Simulation summary

Calculations on InHF2 (P4/mmm) (+3% biaxial strain in the (001) plane) with DFT-PBEsol yield a strain-induced change in total energy of 19.36 meV per atom and an average in-plane stress (tensile positive) of 6.300 GPa. With MACE-MPA-0 (machine-learned potential), we obtain for YGa₂ (#191) (-1.5% uniaxial strain along [0001]) a strain-induced change in total energy of 0.801 meV per atom and a uniaxial tensile stress (negative in compression) of -0.773 GPa. With DFT-PBEsol, we obtain for SrNb₂O₆ (#123) (+0.75% biaxial strain in the (001) plane) a strain-induced change in total energy of 1.740 meV per atom and an average in-plane stress (tensile positive) of 3.020 GPa. With Stillinger-Weber (force field), we obtain for a sheet of W3MoS7Te (+2.4% biaxial strain in its plane) a strain-induced change in total energy of 13.72 meV per atom and a mean in-plane stress (σxx + σyy)/2 (negative in compression) of 2.971 N/m. Calculations on TiSi₂O₆ (#5) (-1% biaxial strain in the (100) plane) with rigid-ion Morse (force field) yield a strain-induced change in total energy of 0.500 meV per atom and an average in-plane stress (tensile positive) of -0.566 GPa. Calculations on a freestanding sheet of ZrSnSe₃Te (+3% biaxial strain in its plane) with PET-OMAD-S (machine-learned potential) yield a strain-induced change in total energy of 14.68 meV per atom and a mean in-plane stress (σxx + σyy)/2 (negative in compression) of 1.708 N/m. Calculations on Ge₉Si (#160) (+0.75% shear strain between [1-100] and [0001]) with DFT (LDA) yield a strain-induced change in total energy of 0.172 meV per atom and a shear stress of 0.331 GPa. With DFT-PBE, we obtain for KSrCO₃F (#187) (+1.5% uniaxial strain along [0001]) a strain-induced change in total energy of 0.956 meV per atom and a uniaxial tensile stress (negative in compression) of 1.194 GPa. Calculations on InGaAsSb (#25) (-2.4% biaxial strain in the (100) plane) with PBE+D3 yield a strain-induced change in total energy of 11.15 meV per atom and an average in-plane stress (tensile positive) of -2.526 GPa. With PET-OMAD-S (machine-learned potential), we obtain for AgCuAl₆ (#123) (+1.6% biaxial strain in the (001) plane) a strain-induced change in total energy of 2.650 meV per atom and an average in-plane stress (tensile positive) of 1.645 GPa. With PET-OMat-S (machine-learned potential), we obtain for IrCo₄Al₇ (#47) (+1% biaxial strain in the (001) plane, other dimensions held) a strain-induced change in total energy of 3.411 meV per atom and an average in-plane stress (tensile positive) of 3.583 GPa. With GFN1-xTB (tight binding), we obtain for Ti4NbN5 (R-3m) (+0.8% uniaxial strain along [0001]) a strain-induced change in total energy of 0.475 meV per atom and a uniaxial tensile stress (negative in compression) of 2.153 GPa.